Computed values

Crystal & Case & Functional & Remark & Result \\
\hline
a-HfO2 (6.7 OH/nm²) & (cyclopentadienyl)tris(dimethylamido)hafnium adsorbed on a full inhibitor layer of methanethiol (bound by MeSH + OH* → CH3S* + H2O; 3.3 per nm²), less one molecule per cell,, in-plane cell area 1.19 nm² & transition-state theory on ωB97M-V//r2SCAN+rVV10 & not checked against measurements; one patch of a glass that a learned potential made; with estimated vibrations & kB T² d ln k_des/dT for molecular desorption at 250 °C 1.28 eV; log10[k_des,mol (s⁻¹)] at 150 °C 3.8; log10[k_des,mol (s⁻¹)] at 250 °C 6.7; log10[k_des,mol (s⁻¹)] at 350 °C 8.7 \\
amorphous Si3N4 with 4.3 NH2 and 4.3 NH per nm² & dichlorobis(cyclopentadienyl)hafnium adsorbed, 1.16 nm² cell & transition-state theory on ωB97M-V//r2SCAN+rVV10 & not checked against measurements; one patch of a glass that a learned potential made; the reference surface relaxed to a lower form; the slab has a lower form & kB T² d ln k_des/dT for molecular desorption at 250 °C 0.97 eV; log10[k_des,mol (s⁻¹)] at 150 °C 6.2; log10[k_des,mol (s⁻¹)] at 250 °C 8.4; log10[k_des,mol (s⁻¹)] at 350 °C 9.9; log10[k_des,mol (s⁻¹)] at 450 °C 11.0 \\
a-SiO2 (4.1 OH/nm²) & triisobutylaluminium adsorbed, in-plane cell area 1.45 nm² & transition-state theory on ωB97M-V//r2SCAN+rVV10 & not checked against measurements; one patch of a glass that a learned potential made; the slab has a lower form & kB T² d ln k_des/dT for molecular desorption at 250 °C 1.43 eV; log10[k_des,mol (s⁻¹)] at 150 °C 2.5; log10[k_des,mol (s⁻¹)] at 250 °C 5.8; log10[k_des,mol (s⁻¹)] at 350 °C 7.9; log10[k_des,mol (s⁻¹)] at 450 °C 9.5 \\
bare W(110) surface & SiH3(NSi2H6) adsorbed, in-plane cell area 1.13 nm² & transition-state theory on rev-vdW-DF2//r2SCAN+rVV10 & this method missed its lab check on desorption & kB T² d ln k_des/dT for molecular desorption at 250 °C 6.11 eV; log10[k_des,mol (s⁻¹)] at 150 °C -51.3; log10[k_des,mol (s⁻¹)] at 250 °C -37.3; log10[k_des,mol (s⁻¹)] at 350 °C -27.9; log10[k_des,mol (s⁻¹)] at 450 °C -21.1 \\